Calculated properties

We ran r²SCAN on the Hf(Mo) defect in A15 trimolybdenum silicide (Pm3̄n) (dopant: Hf, 4.17%) and found that its density of states within about 0.4 eV of the Fermi level is 0.452 states/eV per atom. We ran r²SCAN on Nb₃Ru₄Ga (R3̄m) and found that its density of states within about 0.4 eV of the Fermi level is 0.849 states/eV per atom.